DFT results

Formula	System	Method	Remark	Result
a-InGaZnO4 with 6.9 OH/nm²	etch step *In + *OH + HF(g) + NH3(g) → *In-F + H2O(g) + NH3(g) (HF turning OH into H2O, with NH3 as the proton's relay, with its F going to In), surface area of 1.16 nm² per cell	r2SCAN+rVV10	one patch of a glass that a learned potential made; the saddle covers only a later part of the step; the surface is metastable, as it has a lower form	In-F separation at the saddle point (bond formed in the reaction) 2.11 angstrom; N-H separation at the saddle point (bond formed in the reaction) 1.03 angstrom; O-H separation at the saddle point (bond formed in the reaction) 1.26 angstrom; F-H separation at the saddle point (bond broken in the reaction) 1.82 angstrom; N-H separation at the saddle point (bond broken in the reaction) 1.25 angstrom; O-In separation at the saddle point (bond broken in the reaction) 2.36 angstrom
InP(100)-(2×2), ending in P dimers with one H each	etch step *In + *PH + HF(g) + NH3(g) → *In-F + *PH-H + NH3(g) (HF splitting its H-F bond over In and PH, with NH3 as the proton's relay), surface area of 1.39 nm² per cell	r2SCAN+rVV10	-	In-F separation at the saddle point (bond formed in the reaction) 2.13 angstrom; N-H separation at the saddle point (bond formed in the reaction) 1.02 angstrom; P-H separation at the saddle point (bond formed in the reaction) 1.75 angstrom; F-H separation at the saddle point (bond broken in the reaction) 2.18 angstrom; N-H separation at the saddle point (bond broken in the reaction) 1.29 angstrom; lower bound on the imaginary frequency of the transition state 751 cm^-1